DFT results

| crystal | system | method | remark | result |
|---|---|---|---|---|
| gas-phase protolysis Mo(CH2CHCH2)Cp(CO)2 + (CH3)2NNH2 → Mo(CH3N(CH3)NH)Cp(CO)2 + CH3CHCH2 | - | PW6B95-D3(BJ)//ωB97X-D3(BJ) | the same calculation in ωB97M-V missed its lab check on activation energies | ΔH‡ (298 K, singlet path, vs. separated reactants) 117.5 kJ mol⁻¹ |
| gas-phase reaction SiH2F2 + H2 → SiH3F + HF | - | PBE0-D3(BJ)//ωB97X-D3(BJ) | the same calculation in ωB97M-V missed its lab check on activation energies | ΔH‡ (298 K, singlet path, vs. separated reactants) 227.1 kJ mol⁻¹ |
| gas-phase reaction Al(CH3O)(CH3)Cl + CH3OH → Al(CH3O)2Cl + CH4 | - | PBE0-D3(BJ)//ωB97X-D3(BJ) | the same calculation in ωB97M-V missed its lab check on activation energies | ΔH‡ (298 K, singlet path, vs. separated reactants) -21.5 kJ mol⁻¹ |
| gas-phase protolysis Pt(acac)2 + (CH3)2NNH2 → Pt(CH3N(CH3)NH)(acac) + Hacac | Hacac: acetylacetone (enol), acac: acetylacetonate | ωB97M-V//ωB97X-D3(BJ) | this method missed its lab check on activation energies; part of the path wasn't followed, so the barrier may be higher | ΔH‡ (298 K, singlet path, vs. separated reactants) 87.8 kJ mol⁻¹ |
| gas-phase protolysis NbH3Cp2 + CH3OH → NbH2(CH3O)Cp2 + H2 | - | PBE0-D3(BJ)//ωB97X-D3(BJ) | the same calculation in ωB97M-V missed its lab check on activation energies | ΔH‡ (298 K, singlet path, vs. separated reactants) 147.2 kJ mol⁻¹ |
| gas-phase protolysis Pt(MeCp)(CH3)2(OH) + H2O → Pt(MeCp)(CH3)(OH)2 + CH4 | - | PBE0-D3(BJ)//ωB97X-D3(BJ) | the same calculation in ωB97M-V missed its lab check on activation energies | ΔH‡ (298 K, singlet path, vs. separated reactants) 156.0 kJ mol⁻¹ |
| ligand-exchange channel of the gas-phase RhF6 + SiH3N(CH3)2 reaction leading to Rh(N(CH3)2)F5 + SiH3F | - | PW6B95-D3(BJ)//ωB97X-D3(BJ) | not checked against measurements | quartet-path enthalpy barrier at 298 K measured from the separated reactants -183.5 kJ mol⁻¹ |
| reaction Ti(CH3CH(CH3)O)4(g) + SiH4(g) → Ti(CH3CH(CH3)O)3(SiH3)(g) + CH3CH(CH3)OH(g) | - | r2SCAN-D4//ωB97X-D3(BJ) | not checked against measurements; the saddle lies below the separated products | ΔH‡ (298 K, singlet path, vs. separated reactants) 142.0 kJ mol⁻¹ |